First-principles data

With dielectric-dependent PBE0, we obtain for a GaN channel with an a-Al2Ca2O5 dielectric (remark: a learned potential made the glass) a theoretical insulator gap of 6.35 eV. Calculations on a 4H-SiC channel with an a-Al0.8Sc0.2O1.5 dielectric with dielectric-dependent PBE0 (remark: a learned potential made the glass) yield a theoretical insulator gap of 6.98 eV. With dielectric-dependent PBE0, we obtain for a GaN channel with an a-Ta2O5 dielectric (remark: a learned potential made the glass) a theoretical insulator gap of 5.68 eV. With dielectric-dependent PBE0, we obtain for amorphous BPO4 on GaN (remark: a learned potential made the glass) a theoretical insulator gap of 10.1 eV. With dielectric-dependent PBE0, we obtain for a GaN channel with an a-LaPO4 dielectric (remark: a learned potential made the glass) a theoretical insulator gap of 7.50 eV. Calculations on amorphous Hf1O1.22N0.52 on GaN with dielectric-dependent PBE0 (remark: a learned potential made the glass) yield a theoretical insulator gap of 4.31 eV. Calculations on amorphous Zr0.6Si0.4O2 on 4H-SiC with dielectric-dependent PBE0 (remark: a learned potential made the glass) yield a theoretical insulator gap of 6.73 eV. With dielectric-dependent PBE0, we obtain for amorphous Zr0.6Al0.4O1.8 on 4H-SiC (remark: a learned potential made the glass) a theoretical insulator gap of 6.08 eV. With dielectric-dependent PBE0, we obtain for amorphous PScO4 on GaN (remark: a learned potential made the glass) a theoretical insulator gap of 8.21 eV. With dielectric-dependent PBE0, we obtain for a 4H-SiC channel with an a-Mg0.5Si0.5O0.91N0.39 dielectric (remark: a learned potential made the glass) a theoretical insulator gap of 5.69 eV. Calculations on a 4H-SiC channel with an a-Al0.5Si0.5O0.39N0.91 dielectric with dielectric-dependent PBE0 (remark: a learned potential made the glass) yield a theoretical insulator gap of 4.91 eV. With dielectric-dependent PBE0, we obtain for a 4H-SiC channel with an a-SiO1.22N0.52 dielectric (remark: a learned potential made the glass) a theoretical insulator gap of 6.58 eV. With dielectric-dependent PBE0, we obtain for amorphous BTaO4 on GaN (remark: a learned potential made the glass) a theoretical insulator gap of 6.52 eV. With dielectric-dependent PBE0, we obtain for a GaN channel with an a-Al0.5Ti0.5O1.5N0.17 dielectric (remark: a learned potential made the glass) a theoretical insulator gap of 4.87 eV. With dielectric-dependent PBE0, we obtain for a 4H-SiC channel with an a-La0.6Si0.4O1.46N0.16 dielectric (remark: a learned potential made the glass) a theoretical insulator gap of 5.35 eV. Calculations on a 4H-SiC channel with an a-Be2La2O5 dielectric with dielectric-dependent PBE0 (remark: a learned potential made the glass) yield a theoretical insulator gap of 5.90 eV. With dielectric-dependent PBE0, we obtain for a GaN channel with an a-Al2Ti2O7 dielectric (remark: a learned potential made the glass) a theoretical insulator gap of 5.57 eV. With dielectric-dependent PBE0, we obtain for a 4H-SiC channel with an a-Al0.5Si0.5O1.27N0.32 dielectric (remark: a learned potential made the glass) a theoretical insulator gap of 6.89 eV. With dielectric-dependent PBE0, we obtain for a GaN channel with an a-Si0.8Ti0.2O1.45N0.36 dielectric (remark: a learned potential made the glass) a theoretical insulator gap of 6.14 eV. Calculations on a 4H-SiC channel with an a-Ta0.6Nd0.4O1.28N0.55 dielectric with dielectric-dependent PBE0 (remark: a learned potential made the glass; 4f levels left out) yield a theoretical insulator gap of 3.98 eV. With dielectric-dependent PBE0, we obtain for a GaN channel with an a-Si0.7Y0.3O1.85 dielectric (remark: a learned potential made the glass) a theoretical insulator gap of 7.81 eV. Calculations on a GaN channel with an a-ZrO2 dielectric with dielectric-dependent PBE0 (remark: a learned potential made the glass) yield a theoretical insulator gap of 5.45 eV. Calculations on amorphous Ga0.8Zr0.2O1.6 on GaN with dielectric-dependent PBE0 (remark: a learned potential made the glass) yield a theoretical insulator gap of 5.12 eV. Calculations on a GaN channel with an a-Al0.5Sn0.5O1.5N0.17 dielectric with dielectric-dependent PBE0 (remark: a learned potential made the glass) yield a theoretical insulator gap of 3.76 eV.